Within EAM (force field), Fe3 Pd5 [Pmm2] is found to have a Voigt–Reuss–Hill shear modulus of 53.60 GPa and a Hill-averaged Young's modulus of 146.6 GPa. Within MACE-MPA-0 (machine-learned potential), Cd4 S1 Se1 Te2 [P2/m] is found to have a Voigt–Reuss–Hill shear modulus of 19.24 GPa, a Hill-averaged Young's modulus of 50.86 GPa, a VRH Poisson's ratio of 0.322, a polycrystalline longitudinal elastic wave velocity vl of 3.325 km s⁻¹, a vt (polycrystal) of 1.703 km s⁻¹ and an elastic-constant Debye temperature TD of 192.9 K. ZrSi5N8 [R-3m] was studied in MACE-MPA-0 (machine-learned potential), where its Voigt–Reuss–Hill shear modulus equals 180.0 GPa, its Hill-averaged Young's modulus equals 435.8 GPa, its C11 equals 524.4 GPa, its C12 equals 141.4 GPa, its C13 equals 112.1 GPa and its C33 equals 480.6 GPa. Within MACE-MPA-0 (machine-learned potential), Mo1 Ni2 Si4 Ti1 [P2/m] is found to have a Voigt–Reuss–Hill shear modulus of 58.38 GPa and a Hill-averaged Young's modulus of 158.0 GPa. Within MACE-MPA-0 (machine-learned potential), HfZrGe2Si2 [C2] is found to have a Voigt–Reuss–Hill shear modulus of 83.07 GPa and a Hill-averaged Young's modulus of 205.1 GPa. Al1 In2 Sb3 [P3m1] was studied in MACE-MPA-0 (machine-learned potential), where its Voigt–Reuss–Hill shear modulus equals 18.78 GPa, its Hill-averaged Young's modulus equals 49.15 GPa, its C11 equals 73.02 GPa, its C12 equals 29.76 GPa, its C13 equals 24.65 GPa and its C33 equals 80.42 GPa. Within PET-OMat-S (machine-learned potential), N5 Nb3 Ta2 [P-6m2] is found to have a Voigt–Reuss–Hill shear modulus of 218.6 GPa, a Hill-averaged Young's modulus of 537.0 GPa, a C11 of 611.3 GPa, a C12 of 191.5 GPa, a C13 of 148.5 GPa and a C33 of 772.7 GPa. rock-salt LaTe [Fm-3m] was studied in PET-OMAD-S (machine-learned potential), where its Voigt–Reuss–Hill shear modulus equals 14.88 GPa, its Hill-averaged Young's modulus equals 41.98 GPa, its C11 equals 164.5 GPa, its C12 equals 35.17 GPa, its C44 equals 1.74 GPa and its VRH Poisson's ratio equals 0.411. O4 Ti1 V1 [Pmc2_1] was studied in SevenNet-0 (machine-learned potential), where its Voigt–Reuss–Hill shear modulus equals 19.09 GPa, its Hill-averaged Young's modulus equals 52.23 GPa, its VRH Poisson's ratio equals 0.368, its polycrystalline longitudinal elastic wave velocity vl equals 5.853 km s⁻¹, its vt (polycrystal) equals 2.677 km s⁻¹ and its elastic-constant Debye temperature TD equals 349.9 K. Fe1 Ge2 Ni1 [Pmc2_1] was studied in PET-OMat-S (machine-learned potential), where its Voigt–Reuss–Hill shear modulus equals 62.71 GPa and its Hill-averaged Young's modulus equals 162.3 GPa. In3GaP4 [P-43m] (on the lattice of In3GaAs4) was studied in PET-OMAD-S (machine-learned potential), where its Voigt–Reuss–Hill shear modulus equals 31.24 GPa, its Hill-averaged Young's modulus equals 74.42 GPa, its C11 equals 70.64 GPa, its C12 equals 24.92 GPa, its C44 equals 38.51 GPa and its VRH Poisson's ratio equals 0.191. B13 Ge2 [R-3m] was studied in PET-OMAD-S (machine-learned potential), where its Voigt–Reuss–Hill shear modulus equals 88.10 GPa, its Hill-averaged Young's modulus equals 218.0 GPa, its C11 equals 330.7 GPa, its C12 equals 142.8 GPa, its C13 equals 11.83 GPa and its C33 equals 283.3 GPa. zinc blende SiGe [F-43m] was studied in PET-MAD-S 1.6 (machine-learned potential), where its Voigt–Reuss–Hill shear modulus equals 47.42 GPa, its Hill-averaged Young's modulus equals 118.3 GPa, its energy relative to the Cm phase equals 7.82 meV atom⁻¹, its VRH Poisson's ratio equals 0.247, its HV (empirical estimate) equals 7.161 GPa and its polycrystalline longitudinal elastic wave velocity vl equals 6.013 km s⁻¹. Within MACE-MPA-0 (machine-learned potential), Mg2CdZn2O5 [R3m] is found to have a Voigt–Reuss–Hill shear modulus of 36.88 GPa, a Hill-averaged Young's modulus of 99.36 GPa, a C11 of 169.3 GPa, a C12 of 77.62 GPa, a C13 of 70.13 GPa and a C33 of 201.2 GPa. In experiments on AlAs (F-43m), the shear modulus is 42.4 GPa and the Young's modulus is 116 GPa. Within MACE-MPA-0 (machine-learned potential), wurtzite AlAs [P63mc] is found to have a Voigt–Reuss–Hill shear modulus of 34.48 GPa, a Hill-averaged Young's modulus of 91.19 GPa, a C11 of 132.6 GPa, a C12 of 66.16 GPa, a C13 of 53.11 GPa and a C33 of 161.4 GPa. H4 Hf1 Sc1 [R-3m] was studied in PET-MAD-S 1.6 (machine-learned potential), where its Voigt–Reuss–Hill shear modulus equals 59.57 GPa, its Hill-averaged Young's modulus equals 149.1 GPa, its C11 equals 190.0 GPa, its C12 equals 67.09 GPa, its C13 equals 45.47 GPa and its C33 equals 202.9 GPa.